Computed values

| Crystal | Space group | System | Method | Remark | Highest zone-center phonon frequency [cm-1] |
|---|---|---|---|---|---|
| cesium sodium cadmium selenide CsNaCdSe2 | I-4m2 | - | GGA-PBEsol | without LO-TO splitting | 240 |
| Sr2MnO3 | Immm | +1% uniaxial strain along [010] | r²SCAN | without LO-TO splitting | 509 |